DFT results

| Compound | System | Theory | Remark | Standard deviation over sites of the formation energy (charge -1) [eV] |
|---|---|---|---|---|
| H interstitial defect in a low-density amorphous InGaZnO<sub>4</sub> network (5.53 g cm⁻³) | E<sub>F</sub> = E<sub>CBM</sub>, μ = ½E(H<sub>2</sub>) | HISS | a learned potential made the glass; not checked against measurements; some of its traps are shallow in r2SCAN, and may ionise in a larger cell | 0.39 |